DFT results

| Compound | Symmetry | Case | Theory | Result |
|---|---|---|---|---|
| HfSnTe4 | Cmc21 | bismuth substituting for tellurium (site 4 of 4), substitution level 1/24 | rVV10 | ΔE$_{sub}$ 0.7 eV |
| WAu | Pm$\bar{3}$m | - | optB88-vdW | N(E) within ~0.2 eV of E$_{F}$ 1.305 states/eV per atom; Fermi-surface average of v$_{F}$ 3.705 10⁵ m/s |